formula  system  theory  remark  result
H3PO4-assisted aqueous-phase reaction Ge(OH)3-GeH3 + H2O (Ge–Ge cleavage, Ge cluster model)  3 further explicit waters, etchant at 1 mol/L, associative path  ωB97M-V/C-PCM//B3LYP-D4  this method missed its lab check  Int4 free energy relative to the separate reactants at 25 °C (bond broken, new group on the centre) 170.0 kJ/mol; Gibbs free energy change from the separated reactants to the product complex at 25 °C 32.4 kJ/mol
the aqueous cleavage of the Ge-O bond of GeF3-OSi(OH)3 (a cluster model of a silicate of Ge) by H3PO4  3 further explicit waters, etchant at 1 mol/L, associative path  ωB97M-V/SMD//B3LYP-D4  this method missed its lab check  free energy ΔG of the fourth reaction intermediate referenced to infinitely separated reactants (adduct, 25 °C) -33.6 kJ/mol; free energy of intermediate 5 (adduct) at 25 °C with respect to the separated reactants -31.2 kJ/mol; Gibbs energy ΔG of transition state 6 (germanium–oxygen bond cleavage) at 25 °C referenced to the reactants at infinite separation -1.4 kJ/mol; Gibbs free energy change from the separated reactants to the product complex at 25 °C -17.8 kJ/mol